Calculated properties

Task: estimate the rev-vdW-DF2 result for trigonal S3 Se1 Sn4 Te4 [P3m1, trigonal] (remark: doubtful).
Answer: density of states within about 0.4 eV of the Fermi level 0.561 states/eV per atom

Task: estimate the WC result for orthorhombic O9 Pb3 Ru1 Ti1 Zr1 [Amm2, orthorhombic] (under biaxial strain of +1.2% in the (100) plane).
Answer: density of states within about 0.4 eV of the Fermi level 0.217 states/eV per atom, spin polarisation near the Fermi level -36.16 % and largest spin moment on one atom 1.209 μB

Q: What does r2SCAN give for Sn3Si3C4Ge2 [Cm] (+1.6% biaxial strain in the (001) plane, other dimensions held)?
A: The density of states within about 0.4 eV of the Fermi level is 0.111 states/eV per atom, the energy relative to the unstrained cell is 6.438 meV/atom and the mean in-plane stress, positive in tension is 3.923 GPa.

Q: What does N12 give for CuSn3O4 [P4mm]?
A: The density of states within about 0.4 eV of the Fermi level is 0.239 states/eV per atom.

Q: What does PBEsol give for hexagonal Co6 Ge6 U1 [P6/mmm, hexagonal] (+1.6% uniaxial deformation along [11-20]) (remark: doubtful)?
A: The density of states within about 0.4 eV of the Fermi level is 1.006 states/eV per atom.

Q: What does optPBE-vdW give for trigonal Ba1 O6 Ru1 Ti1 [P312, trigonal]?
A: The density of states within about 0.4 eV of the Fermi level is 0.390 states/eV per atom, the spin polarisation near the Fermi level is 67.97 % and the largest spin moment on one atom is 1.296 μB.

Task: estimate the optB86b-vdW+SOC result for monoclinic Au2 Co2 O6 Te1 [C2/m, monoclinic] (under biaxial strain of +4.5% in the (010) plane).
Answer: density of states within about 0.4 eV of the Fermi level 0.567 states/eV per atom, largest spin moment on one atom 2.530 μB and largest orbital moment on one atom, in size 0.212 μB

Q: What does r2SCAN give for orthorhombic Ni2 Si3 Ti1 Zr2 [Cmc21, orthorhombic]?
A: The density of states within about 0.4 eV of the Fermi level is 0.546 states/eV per atom.